Compound, Space group, Functional, Lowest optical phonon at Γ (negative if imaginary) by r2SCAN [cm⁻¹], Highest phonon at Γ without the LO shift by r2SCAN [cm⁻¹], Lowest phonon among the waves that double the cell (negative if imaginary) by r2SCAN [cm⁻¹], "Most imaginary phonon (negative, or 0 if there is none) by r2SCAN [cm⁻¹]", Top of the phonon spectrum by r2SCAN [cm⁻¹], Mean phonon frequency by r2SCAN [cm⁻¹]
tetragonal BaPa2O6, P4/mmm, "r²SCAN, harmonic", 74, 731, 23, 0, 816, 258